Calculated properties

* La$_3$O$_4$I (P4/mmm, #123): r²SCAN ΔE$_f$ -3.46 eV/atom
* MAB phase Mo$_2$AlB$_2$ (Cmmm, #65), (0 1 0) surface plane: RPBE nitrogen adsorption energy calculated with the RPBE functional -0.60 eV
* SnSbF$_7$ (P$\bar{1}$, #2): r²SCAN net magnetization 0.00 Bohr magnetons per atom
* BaBeS$_2$ (I$\bar{4}$2d, #122): HSEsol volume 21.2 Å3/atom